Calculated properties

RPBE ΔSCF on r2SCAN+rVV10 geometries gives a surface Mo atom (bonded to 10 Mo, and to Cl of the adsorbate; level with the adsorbate-free surface's top heavy atom; one of 2 alike) beside reacted AlMe2Cl (split into C2H6Al (on Mo) and Cl (on Mo)) on bare Mo(110) (coverage 0.89 per nm²) (remark: its lab check passed, but had no case like this; other products may be lower) a core-level Mo 3d5/2 binding energy (from the Fermi level, calibrated to one measured line) of 227.72 eV and a core-level Mo 3d5/2 binding-energy shift (relative to the substrate's own line) of -0.18 eV.